Calculated properties

1. monolayer MoSe2 on Co(10-10): r²SCAN+rVV10 vacuum level change (sheet-covered minus bare surface) -0.700 eV